DFT results

PET-OMat-S (machine-learned potential) run on Al4NiFeRu2 in P4mm finished: Hill shear modulus = 92.22 GPa, Hill-averaged Young's modulus = 234.5 GPa, C11 = 245.2 GPa, C12 = 129.6 GPa, C13 = 128.2 GPa, C33 = 280.6 GPa
DFT (PBEsol) run on Ba2UNiO6 in Fm-3m finished: elastic Debye temperature θ_D = 368.1 K